- Cs$_{2}$LaTe$_{6}$YZn$_{2}$ (C2/m): DFT-HSE06 (remark: doubtful: it includes the strain energy of another functional's geometry) energy of mixing from CsLaZnTe3 and CsYZnTe3 in the Cmcm structure 0.437 meV/atom